Simulation summary

| Compound | Symmetry | System | Functional | Remark | Result |
|---|---|---|---|---|---|
| MgAl$_2$ZrO$_6$ (magnesium aluminum zirconium oxide) | P$\bar{3}$m1 | - | rigid-ion Morse (force field) | - | lowest optical phonon at the zone centre (negative if imaginary) 131.3 cm⁻¹ |
| Sr-In compound Sr$_2$In | P$\bar{6}$2m | - | WC | - | shear modulus (Hill average) 10.80 GPa; Young's modulus (Hill average) 28.36 GPa; elastic constant C11 40.23 GPa; elastic constant C12 18.09 GPa; elastic constant C13 21.50 GPa; elastic constant C33 27.98 GPa |
| molybdenum(IV) telluride (MoTe$_2$) | - | two-dimensional structure, both in-plane lattice constants changed by +1.6% | DFT-PBEsol | - | work function 4.59 eV |
| Lu$_2$SbO$_2$ | I4/mmm | - | SevenNet-0 (machine-learned potential) | - | formation energy -2.77 eV/atom |
| Ga$_6$AlN$_3$As$_4$ | Imm2 | - | DFT-PBEsol | - | volume 17.2 Å³/atom |
| ScGa$_2$AlN$_4$ (scandium gallium aluminum nitride) | Pm | [100], [010] shear strain component = +2.25% | DFT (r2SCAN) | - | mean distance to the nearest neighbour 1.931 Å; shortest distance from Sc to its first shell of neighbours 2.028 Å; longest distance from Sc to its first shell of neighbours 2.140 Å |
| Ti4PAsSb2 | P2/m | - | DFT (r2SCAN) | - | volume 18.9 Å³/atom |
| ZrTi$_5$AlAs$_2$ (zirconium titanium aluminum arsenide) | Amm2 | - | DFT (LDA) | doubtful: it includes the strain energy of another functional's geometry | formation energy -0.64 eV/atom |
| Nb2WCo4Ag | Pmmm | - | rev-vdW-DF2 | - | density of states within about 0.2 eV of the Fermi level 0.944 states/eV per atom |
| C$_{12}$H$_8$N$_2$Te$_4$ | P$\bar{1}$ | +1% (001) biaxial strain | MS0 | - | density of states within about 0.4 eV of the Fermi level 0.080 states/eV per atom |
| La-Co-Zn compound LaCo$_2$Zn$_2$ | I4/mmm | at the lattice parameters of LaPt$_2$Zn$_2$ | hybrid DFT (HSE06) | - | bulk modulus 53 GPa |
| W-Cr-Ni compound WCrNi | Imma | biaxially strained by +2% in the (010) plane, cell otherwise fixed | DFT-PBEsol | - | density of states within about 0.2 eV of the Fermi level 1.185 states/eV per atom; energy relative to the unstrained cell 19.18 meV/atom; mean in-plane stress, positive in tension 12.04 GPa |